First-principles data

With hybrid DFT (HSE06), we obtain for O vacancy near the amorphous La2O3/amorphous HfO2 interface (interface 1, depth 1.2 Å into a-La2O3, CN(Hf) = 1, CN(La) = 3) (remark: one site in one model; includes a wider rearrangement of the stack; not converged with the cell's size; a lower structure may be missing; this method missed its lab check; includes rebonding) a vertical level above valence band of amorphous La2O3 (charge +2 to +1) of 4.60 eV, a relaxation energy after the vertical transition (charge +2 to +1) of 1.22 eV, a vertical level above valence band of amorphous La2O3 (charge +1 to +2) of 1.93 eV, a relaxation energy after the vertical transition (charge +1 to +2) of 1.44 eV and a mass-weighted displacement ΔQ between the charge states (+2/+1) of 31.8 amu^½ Å.
Calculations on interstitial O near the interface of amorphous La2O3 on amorphous SiO2 (3.2 Å into the amorphous La2O3 from interface 1, bonded to 4 La + 1 O at charge +2, bonded to 4 La at charge -2) with hybrid DFT (HSE06) (remark: one site in one model; a metastable level; includes a wider rearrangement of the stack; the defect moves or rebonds away from this site; not converged with the cell's size; its depth differs with its charge; this method missed its lab check; includes rebonding) yield a vertical level above valence band of amorphous La2O3 (charge -1 to -2) of 3.03 eV, a relaxation energy after the vertical transition (charge -1 to -2) of 2.12 eV and a mass-weighted displacement ΔQ between the charge states (-1/-2) of 30.3 amu^½ Å.